First-principles data

F₉MnTi₂ (space group P3̄m1, trigonal) was studied in r2SCAN, where its mean voltage with Li down to 1.5 V equals 1.84 V, its capacity for Li down to 1.5 V equals 500 mAh/g and its change of volume with Li down to 1.5 V equals -6 %.
Within r2SCAN+U, Co8(AsPO7)(P2O7)3 (space group P1) is found to have a mean voltage with Li down to 1.5 V of 2.81 V, a capacity for Li down to 1.5 V of 465 mAh/g, a change of volume with Li down to 1.5 V of 35 % and a share of the capacity that fully reducing Co could supply of 76 %.
Within r2SCAN+rVV10, BiCaO₅P (space group P2₁/c, monoclinic) is found to have a mean voltage with Li down to 1.5 V of 2.31 V, a capacity for Li down to 1.5 V of 223 mAh/g, a change of volume with Li down to 1.5 V of 19 % and a share of the capacity that fully reducing Bi could supply of 100 %.
Within r2SCAN, AlF₇Pb (space group Imma, orthorhombic) is found to have a mean voltage with Li down to 1.5 V of 3.83 V, a capacity for Li down to 1.5 V of 292 mAh/g and a change of volume with Li down to 1.5 V of 5 %.
Al3Sn2F17 (space group C2/c) was studied in r2SCAN, where its mean voltage with Li down to 1.5 V equals 3.15 V, its capacity for Li down to 1.5 V equals 334 mAh/g and its change of volume with Li down to 1.5 V equals 13 %.
Within r2SCAN, F₆KMn (space group R3̄, rhombohedral) is found to have a mean voltage with Li down to 1.5 V of 3.48 V, a capacity for Li down to 1.5 V of 644 mAh/g and a change of volume with Li down to 1.5 V of 22 %.